* Mg₄CdTe₅ (P3m1), hydrogen interstitial: the study of a defect (r²SCAN+rVV10, against HSE06's band edges) ΔHf of the defect at EF = E_VBM + Eg/2 in its most favorable growth limit 2.06 eV
* KBaVO₄ (Pnma), barium-on-potassium antisite: the study of a defect (r²SCAN, against HSE06's band edges, with one trapped carrier's self-interaction removed) ΔHf of the defect at EF = E_VBM + Eg/2 in its most favorable growth limit -1.64 eV
* Ge2SiO6 (P42/mnm), interstitial Ne: the study of a defect (r²SCAN, against HSE06's band edges) ΔHf of the defect at EF = E_VBM + Eg/2 in its most favorable growth limit 5.77 eV, energy to form the interstitial from its elemental reservoir at a mid-gap Fermi level 5.77 eV
* Rb₃BiO (Cm), hydrogen interstitial: the study of a defect (r²SCAN+rVV10, against HSE06's band edges) ΔHf of the defect at EF = E_VBM + Eg/2 in its most favorable growth limit 1.08 eV
* MgP₂ (Pna2₁), sodium-for-magnesium substitution: the study of a defect (r²SCAN, against HSE06's band edges) ΔHf of the defect at EF = E_VBM + Eg/2 in its most favorable growth limit 0.92 eV
* Sm2Pt2O7 (Fd-3m), Ca on Sm's site: the study of a defect (r²SCAN, against HSE06's band edges, with one trapped carrier's self-interaction removed) ΔHf of the defect at EF = E_VBM + Eg/2 in its most favorable growth limit -0.12 eV
* B₄As₃S₄ (P-3), phosphorus-for-sulfur substitution: the study of a defect (r²SCAN+rVV10, against HSE06's band edges) ΔHf of the defect at EF = E_VBM + Eg/2 in its most favorable growth limit 1.01 eV
* HgBeTe₂ (I-42d), arsenic-for-tellurium substitution: the study of a defect (r²SCAN+rVV10, against HSE06's band edges) ΔHf of the defect at EF = E_VBM + Eg/2 in its most favorable growth limit 0.08 eV
* CdAlBS4 (I-4), Be on B's site: the study of a defect (r²SCAN+rVV10, against HSE06's band edges, with one trapped carrier's self-interaction removed) ΔHf of the defect at EF = E_VBM + Eg/2 in its most favorable growth limit 0.42 eV
* LiGaAl₂As₂Se₂ (P-4m2), germanium-for-arsenic substitution: the study of a defect (r²SCAN+rVV10, against HSE06's band edges, with one trapped carrier's self-interaction removed) ΔHf of the defect at EF = E_VBM + Eg/2 in its most favorable growth limit 0.66 eV
* Be2GeSiAs4 (I-4), interstitial H: the study of a defect (r²SCAN, against HSE06's band edges) ΔHf of the defect at EF = E_VBM + Eg/2 in its most favorable growth limit 2.07 eV
* Sm6Ge2RuS14 (P3), interstitial H: the study of a defect (r²SCAN, against HSE06's band edges) ΔHf of the defect at EF = E_VBM + Eg/2 in its most favorable growth limit 1.55 eV
* HgZnBe₂Te₄ (P222₁), hydrogen interstitial: the study of a defect (r²SCAN+rVV10, against HSE06's band edges) ΔHf of the defect at EF = E_VBM + Eg/2 in its most favorable growth limit 1.85 eV
* GaAl₃As₂P₂ (C2), silicon-for-phosphorus substitution: the study of a defect (r²SCAN, against HSE06's band edges) ΔHf of the defect at EF = E_VBM + Eg/2 in its most favorable growth limit 1.10 eV
* Y6O6(CN2)2Te (P-3m1), interstitial H: the study of a defect (r²SCAN, against HSE06's band edges) ΔHf of the defect at EF = E_VBM + Eg/2 in its most favorable growth limit 0.31 eV
* CdInAlGeP₄ (Pc), silicon-for-aluminum substitution: the study of a defect (r²SCAN, against HSE06's band edges) ΔHf of the defect at EF = E_VBM + Eg/2 in its most favorable growth limit 0.31 eV
* Au₃TaSe₄ (P-43m), hydrogen interstitial: the study of a defect (r²SCAN+rVV10, against HSE06's band edges) ΔHf of the defect at EF = E_VBM + Eg/2 in its most favorable growth limit 1.36 eV
* (CH₄)₈(CS₂) (C2), boron-for-carbon substitution: the study of a defect (r²SCAN+rVV10, against HSE06's band edges) ΔHf of the defect at EF = E_VBM + Eg/2 in its most favorable growth limit 1.33 eV
* AlNbI₈ (Cmcm), hydrogen interstitial: the study of a defect (r²SCAN+rVV10, against HSE06's band edges, with one trapped carrier's self-interaction removed) ΔHf of the defect at EF = E_VBM + Eg/2 in its most favorable growth limit 1.16 eV
* Cu2SiSe3 (Cc), interstitial H: the study of a defect (r²SCAN+rVV10, against HSE06's band edges) ΔHf of the defect at EF = E_VBM + Eg/2 in its most favorable growth limit 1.33 eV, E_f(H_i⁺, EF = E_VBM) 1.26 eV
* CsLiMg₂Te₃ (P222₁), antimony-for-tellurium substitution: the study of a defect (r²SCAN+rVV10, against HSE06's band edges, with one trapped carrier's self-interaction removed) ΔHf of the defect at EF = E_VBM + Eg/2 in its most favorable growth limit 0.15 eV
* BaNd2Ir2H12Te (P21/m), Ca on Nd's site: the study of a defect (r²SCAN, against HSE06's band edges) ΔHf of the defect at EF = E_VBM + Eg/2 in its most favorable growth limit 0.94 eV
* GaSb₃O₆ (P-1), tin-for-antimony substitution: the study of a defect (r²SCAN, against HSE06's band edges) ΔHf of the defect at EF = E_VBM + Eg/2 in its most favorable growth limit 1.06 eV
* lutetium pyrosilicate (P4₁2₁2), copper interstitial: the study of a defect (r²SCAN, against HSE06's band edges) ΔHf of the defect at EF = E_VBM + Eg/2 in its most favorable growth limit 2.68 eV, formation energy of interstitial Cu at mid-gap, referenced to elemental Cu 2.68 eV
* ThSnTe3 (Pnma), interstitial H: the study of a defect (r²SCAN+rVV10, against HSE06's band edges) ΔHf of the defect at EF = E_VBM + Eg/2 in its most favorable growth limit 1.05 eV
* Sr₄Al₆O₁₂Te (I-43m), nitrogen-for-oxygen substitution: the study of a defect (r²SCAN, against HSE06's band edges) ΔHf of the defect at EF = E_VBM + Eg/2 in its most favorable growth limit 1.60 eV
* MoAs2Te2 (P3m1), interstitial H: the study of a defect (r²SCAN+rVV10, against HSE06's band edges) ΔHf of the defect at EF = E_VBM + Eg/2 in its most favorable growth limit 1.35 eV
* Be₇C₂N₂ (Fd-3m), hydrogen interstitial: the study of a defect (r²SCAN, against HSE06's band edges) ΔHf of the defect at EF = E_VBM + Eg/2 in its most favorable growth limit 2.25 eV
* BTe (P6₃/mmc), hydrogen interstitial: the study of a defect (r²SCAN+rVV10, against HSE06's band edges) ΔHf of the defect at EF = E_VBM + Eg/2 in its most favorable growth limit 1.81 eV
* YScS₃ (Fddd), magnesium-for-scandium substitution: the study of a defect (r²SCAN, against HSE06's band edges, with one trapped carrier's self-interaction removed) ΔHf of the defect at EF = E_VBM + Eg/2 in its most favorable growth limit 0.42 eV
* Ca2HfSiO6 (P21/c), interstitial Cu: the study of a defect (r²SCAN, against HSE06's band edges) ΔHf of the defect at EF = E_VBM + Eg/2 in its most favorable growth limit 4.75 eV, formation energy of interstitial Cu at mid-gap, referenced to elemental Cu 4.75 eV
* AgZnInTe₃ (Cm), hydrogen interstitial: the study of a defect (r²SCAN+rVV10, against HSE06's band edges) ΔHf of the defect at EF = E_VBM + Eg/2 in its most favorable growth limit 1.74 eV